Computed values

| crystal | symmetry | case | functional | result |
|---|---|---|---|---|
| Ca4AsNSe | I4mm | (110) surface plane, top layer a half layer of Ca, then Ca2AsNSe | DFT-r2SCAN | Δz of surface Ca (positive away from the slab center) -0.35 angstrom |
| CuSeO4·5H2O | P-1 | (011) surface plane, top layer O (out of OH2), then 2 H (out of OH2) and H | r²SCAN+rVV10 | Δz of surface O (positive away from the slab center) -0.22 angstrom |
| Cs2Li3I5 | C2/m | (010) surface plane, top layer Cs2Li3I5, then Cs2Li3I5 | r²SCAN+rVV10 | Δz of surface Cs (positive away from the slab center) 0.04 angstrom |
| Zr4N3 | I4/mmm | (100) surface plane, top layer Zr4N3, then Zr4N3 | DFT-r2SCAN | Δz of surface Zr (positive away from the slab center) -0.10 angstrom; Δz of surface N (positive away from the slab center) 0.08 angstrom |